DFT results

r2SCAN+rVV10 run on HgP2 (P63/mmc, #194) finished: mean atomic volume = 22.5 Å³ per atom